First-principles data

According to binary-encounter-Bethe (BEB) theory on Hartree-Fock orbitals with an ωB97M-V threshold, gaseous Sn(vinyl)4 (name: tetravinyltin) (remark: not checked against measurements) has a total electron-impact ionization cross section at 10 eV of 0.195 Å², a total electron-impact ionization cross section at 12 eV of 1.67 Å², a total electron-impact ionization cross section at 15 eV of 4.45 Å², a total electron-impact ionization cross section at 20 eV of 9.44 Å², a total electron-impact ionization cross section at 30 eV of 16.8 Å² and a total electron-impact ionization cross section at 50 eV of 22.5 Å².

At the binary-encounter-Bethe (BEB) theory on Hartree-Fock orbitals with an ωB97M-V threshold level, gaseous AsH2(NHMe) (name: (methylamino)arsine) (remark: not checked against measurements) shows a total electron-impact ionization cross section at 10 eV of 0.197 Å², a total electron-impact ionization cross section at 12 eV of 0.837 Å², a total electron-impact ionization cross section at 15 eV of 1.97 Å², a total electron-impact ionization cross section at 20 eV of 4.18 Å², a total electron-impact ionization cross section at 30 eV of 7.25 Å² and a total electron-impact ionization cross section at 50 eV of 9.57 Å².